Formula	Symmetry	Functional	Remark	Highest phonon wavenumber at q = 0 (without LO–TO splitting) [cm-1]
Ag2GeTe3	Cc	MACE-MPA-0 (machine-learned potential)	without LO-TO splitting	191
CO4Si	C2	SevenNet-l3i5 (machine-learned potential)	without LO-TO splitting	1756